Calculated properties

Formula & System & Theory & Remark & ΔE_vac (P+ surface minus P− surface) [eV] \\
\hline
substrate-free ZrO2 film with a thickness of 8 cation layers, cut parallel to the (101) plane of the polar Pca21 crystal & polar axis [001], coverage of 4 H2O per 37 Å² on each face, with 1 H⁺ per 37 Å² shifted from the positive face to the negative face & LDA on r2SCAN+rVV10 geometries & not checked against measurements; some molecules are loosely bound and turn easily; sensitive to the arrangement of H & 1.09 \\